Calculated properties

DFT (PBE) run on LaRuSi in P4/nmm, Fe_Ru, 1/8 substitution (remark: doubtful: it includes the strain energy of another functional's geometry) finished: energy of substitution = 0.82 eV
r2SCAN meta-GGA run on Mg2Sc in P6_3/mmc, Ag_Mg, 1/16 substitution finished: energy of substitution = -0.05 eV
vdW-DF-cx run on TiN (titanium(III) nitride), Pb_Ti, 1/16 substitution (remark: doubtful: it includes the strain energy of another functional's geometry) finished: energy of substitution = 9.25 eV
revPBE run on rutile-type ruthenia, Ir_Ru, 1/8 substitution (remark: doubtful: it includes the strain energy of another functional's geometry) finished: energy of substitution = 0.59 eV